Calculated properties

- SnH3⁻ formation by dissociative electron capture in gaseous SnH3(vinyl) with loss of a C2H3 radical: ωB97M-V//ωB97X-D3(BJ) (remark: not checked against measurements) thermodynamic threshold energy at 0 K 1.36 eV
- bare Cu(111), ordered monolayer of the alkyne C6H10 (R-C≡CH → RCC* + ½ H2, R = butyl), 3.64 molecules per nm², 1 per cell: optB88-vdW on rev-vdW-DF2 geometries (remark: not checked against measurements; noisy by about 0.05 eV) bare-surface work function Φ0 5.08 eV
- free pair of neutral argon and selenium atoms, lab energies for Se on stationary Ar, classical scattering off the repulsive wall of the lowest electronic state found: scalar-relativistic r2SCAN (remark: not checked against measurements) nuclear stopping cross section at 298 eV 520 eV Å², nuclear stopping cross section at 893 eV 918 eV Å², nuclear stopping cross section at 2977 eV 1480 eV Å², nuclear stopping cross section at 8931 eV 2150 eV Å²
- Ru(0001) (clean surface), reaction Hf(MeCp)2Me(OMe) → C14H19HfO* + H* (by C-H scission; Hf(MeCp)2Me(OMe) = methoxo(methyl)bis(methylcyclopentadienyl)hafnium) at a full inhibitor layer of aniline (bound by aniline → C6H6N* + ½ H2; 1.9 per nm²), less one molecule per cell,, 10 Pa gas pressure, 1.57 nm² cell: transition-state theory on r2SCAN+rVV10 (remark: not checked against measurements; an unconfirmed saddle; other bonds change too; with estimated vibrations) activation energy of the reaction from the adsorbed state, from the local Arrhenius slope at 250 °C 0.04 eV, log10 of the frequency factor for reaction of the adsorbed molecule in s⁻¹ at 250 °C 13.1, log10(k/s⁻¹) from the adsorbed state at 250 °C 12.7, log10 of the reverse rate constant in s⁻¹ at 250 °C 6.2, log10 of the probability of reaction per gas-surface collision at 250 °C 0.0
- gas-phase oxidative addition Ru(chd)(CO)2 + SiH2Cl2 → Ru(SiH2Cl)(chd)Cl(CO)2, chd: 1,3-cyclohexadiene: ωB97X-D3(BJ) singlet TS entropy relative to isolated reactants (T = 298 K, p = 1 bar) -196.2 J/(mol K), ZPE(TS) − ΣZPE(isolated reactants) for the singlet path 4.5 kJ/mol
- free pair of neutral indium and bismuth atoms, lowest-energy state found, classical scattering from the repulsive branch, as a function of c.m. collision energy: scalar-relativistic ωB97M-V (remark: not checked against measurements) momentum-transfer cross section at 100 eV 5.89 Å², momentum-transfer cross section at 300 eV 3.93 Å², momentum-transfer cross section at 1000 eV 2.30 Å², momentum-transfer cross section at 3000 eV 1.28 Å²
- the aqueous cleavage of the Ge-Si bond of Ge(SiH3)(OH)2-SiH3 (a cluster model of SiGe) by HF, 3 further explicit waters, etchant at 1 mol/L, associative path: ωB97M-V/SMD//B3LYP-D4 (remark: this method missed its lab check) electronic energy of the exit-channel complex relative to the separated-reactant asymptote -69.7 kJ/mol
- a-InGaZnO (In:Ga:Zn = 1:4:1) with one O atom replaced by F, at the oxygen position bound to gallium at 1.85, 1.90 and 2.13 Å and to zinc at 2.20 Å before defect formation: HISS (remark: a learned potential made the glass; not checked against measurements; one site in one model) energy change on filling the oxygen vacancy from ½F2 (charge 0 before and +1 after, Fermi level at the conduction band edge, negative if favourable) -4.35 eV, energy change on filling the oxygen vacancy from ½F2 (charge +2 before and +1 after, Fermi level at the conduction band edge, negative if favourable) -5.24 eV
- TiN (space group #225), [010] step on the (100) surface, no reconstruction, monolayer-high: RPBE on rescaled PBEsol geometries (remark: not checked against measurements; fitted to a few narrow terraces) step interaction parameter A (E_int/L = A/w² for step length L and terrace width w) 963 meV Å
- elementary step MoCl2* → MoCl* + Cl* on β-Mo2N(001) (Mo/N termination): harmonic transition-state theory on optB88-vdW//rev-vdW-DF2 (remark: the same calculation in rev-vdW-DF2 missed its lab check on barriers) log10(kf/s⁻¹) at 200 °C 6.0, log10(kf/s⁻¹) at 300 °C 7.2, log10(kf/s⁻¹) at 400 °C 8.1, log₁₀(k_−1/s⁻¹), reverse step, per site with θ = 1 for each reacting adsorbate, T = 300 °C 9.1
- gaseous GaBr2I, name: dibromoiodogallium: ωB97M-V//ωB97X-D3(BJ) cation energy change on optimisation from the neutral molecule's geometry -0.37 eV, ΔE for anion relaxation from the neutral equilibrium structure -1.28 eV
- gas-phase reaction TeH(OEt) → Te + EtOH: PBE0-D3(BJ) (remark: not checked against measurements; the products need a change of spin) enthalpy of activation at 298 K (one step) 151.9 kJ/mol, single-step entropy of activation, ΔS‡, at 298 K and 1 bar -8 J/(mol K)
- CuAu-ordered GaAlAs2 (space group P-4m2), Zr on Ga's site, an ordered alloy: DD-RSH-CAM d_min(Zr–As), q = +1 2.59 Å, magnitude of the Zr displacement from its lattice site for defect charge +1 0.04 Å, d_min(Zr–As), q = 0 2.60 Å, magnitude of the Zr displacement from its lattice site for defect charge 0 0.03 Å, d_min(Zr–As), q = -1 2.61 Å, magnitude of the Zr displacement from its lattice site for defect charge -1 0.06 Å
- InAgLi2 (space group #216): PBEsol (remark: not checked against measurements) ρλ at constant λ 9.59 ×10⁻¹⁶ Ω m²
- gas-phase dissociation Te(OH)(OiPr)⁺ → Te(OiPr) + OH⁺: ωB97M-V//ωB97X-D3(BJ) (remark: not checked against measurements) dissociation energy at 0 K 7.88 eV
- rutile GeO2 (space group #136), H dopant on an O site: r²SCAN Bader charge on H for defect charge state q = +1 -0.48 e